1. pristine Ru(0001), reaction Ru(EtCp)2 → C14H17Ru* + H* (by C-H scission; Ru(EtCp)2 = bis(ethylcyclopentadienyl)ruthenium) at a full inhibitor layer of trimethoxy(propyl)silane (bound by Si(nPr)(OMe)3 → SiC6H15O3* + ½ H2; 1.9 per nm²), less one molecule per cell,, 1.57 nm² slab cell, gas phase at 10 Pa: transition-state theory on r2SCAN+rVV10 (remark: not checked against measurements; with estimated vibrations) kB T² d ln k/dT for the reaction from the adsorbed state at 250 °C 0.04 eV, log10 of the forward prefactor in s⁻¹ at 250 °C, with the adsorbed state as the initial state 13.1, log10 k_fwd (k_fwd in s⁻¹, adsorbed reactant) at 250 °C 12.7, log10 of the rate constant of the reverse reaction in s⁻¹ at 250 °C 6.2, log10 of the reactive sticking coefficient at 250 °C 0.0
2. a-Si3N4 with an areal density of 4.3 per nm² for NH2 and 4.3 per nm² for NH, reaction N-H* + MoO2Cl2 → N-MoO2Cl* + HCl at a full inhibitor layer of 1,2,4-triazole (bound by triazole + NH2* → C2H2N3* + NH3; 3.4 per nm²), less one molecule per cell,, 1.16 nm² slab cell, gas phase at 10 Pa: transition-state theory on rev-vdW-DF2//r2SCAN+rVV10 (remark: not checked against measurements; its edge-sharing tetrahedra may be unusually reactive; one patch of a glass that a learned potential made; the slab has a lower form; with estimated vibrations) kB T² d ln k/dT for the reaction from the adsorbed state at 400 °C 1.65 eV, log10 k_fwd (k_fwd in s⁻¹, adsorbed reactant) at 400 °C 0.9, log10 of the rate constant of the reverse reaction in s⁻¹ at 400 °C 11.9, log10 of the reactive sticking coefficient at 400 °C -7.9